1. monoclinic Au<sub>11</sub>MgSr (#12): DFT (r2SCAN) heat of formation -0.32 eV atom⁻¹
2. rhombohedral AlBa<sub>2</sub>Pd<sub>2</sub> (#166): r2SCAN+rVV10 heat of formation -0.60 eV atom⁻¹
3. La2Co2Ga (Immm): DFT (r2SCAN) heat of formation -0.16 eV atom⁻¹
4. NaLiInBr3 (P21/m): r2SCAN+rVV10 heat of formation -1.37 eV atom⁻¹
5. tetragonal AgGa<sub>2</sub>Rh<sub>2</sub> (#127): DFT (r2SCAN) heat of formation -0.49 eV atom⁻¹
6. CaOsO4 (Cmcm): DFT (r2SCAN) heat of formation -1.90 eV atom⁻¹
7. LiSbS (P21/m): DFT (r2SCAN) heat of formation -0.84 eV atom⁻¹
8. triclinic Br<sub>2</sub>NbSSe (#2): r2SCAN+rVV10 heat of formation -0.95 eV atom⁻¹
9. KTiI3 (P1): r2SCAN+U+rVV10 heat of formation -1.27 eV atom⁻¹
10. monoclinic FeIrKO<sub>6</sub> (#5): r2SCAN+U heat of formation -1.10 eV atom⁻¹
11. monoclinic GePd<sub>6</sub>SbSr<sub>2</sub> (#12): DFT (r2SCAN) heat of formation -0.65 eV atom⁻¹
12. triclinic Co<sub>2</sub>Ni<sub>2</sub>Pt<sub>7</sub> (#2): DFT (r2SCAN) heat of formation -0.11 eV atom⁻¹
13. Na3TaSe2S2 (Fmm2): r2SCAN+rVV10 heat of formation -1.23 eV atom⁻¹
14. Rb2SrCuCl5 (Cmc21): r2SCAN+rVV10 heat of formation -2.12 eV atom⁻¹
15. orthorhombic ordered SrTe<sub>0.5</sub>Se<sub>2.5</sub> (#18): r2SCAN+rVV10 heat of formation -1.22 eV atom⁻¹
16. Cs2ReBrCl5 (I4mm): r2SCAN+rVV10 heat of formation -1.64 eV atom⁻¹
17. monoclinic Mn<sub>2</sub>Pt<sub>4</sub>Zn<sub>3</sub> (#12): DFT (r2SCAN) heat of formation -0.60 eV atom⁻¹
18. monoclinic Co<sub>2</sub>Mg<sub>5</sub>Y<sub>4</sub> (#10): DFT (r2SCAN) heat of formation -0.05 eV atom⁻¹
19. Zr4Au3In (P4/mmm): DFT (r2SCAN) heat of formation -0.50 eV atom⁻¹
20. Ca5In2P6 (Pbam): DFT (r2SCAN) heat of formation -1.09 eV atom⁻¹
21. Hf5Ti (P-62m): DFT (r2SCAN) heat of formation 0.02 eV atom⁻¹
22. rhombohedral Ba<sub>2</sub>CdO<sub>6</sub>Te (#148): DFT (r2SCAN) heat of formation -2.17 eV atom⁻¹
23. triclinic Br<sub>8</sub>Li<sub>2</sub>PuSr (#2): r2SCAN+U heat of formation -1.82 eV atom⁻¹
24. tetragonal NiRuSi<sub>2</sub>Y (#119): DFT (r2SCAN) heat of formation -0.91 eV atom⁻¹